- monoclinic Li₂BaNb₂O₇ [C2/m]: r2SCAN + spin-orbit coupling energy separation of the spin-split valence bands 0.00 meV, valence-band spin-splitting coefficient α 0.00 eV Å, SOC-induced conduction-band spin splitting 0.00 meV, conduction band spin splitting parameter α_c 0.00 eV Å
- monoclinic NbF₅ [C2/m]: r2SCAN + spin-orbit coupling energy separation of the spin-split valence bands 0.00 meV, valence-band spin-splitting coefficient α 0.00 eV Å, SOC-induced conduction-band spin splitting 0.00 meV, conduction band spin splitting parameter α_c 0.00 eV Å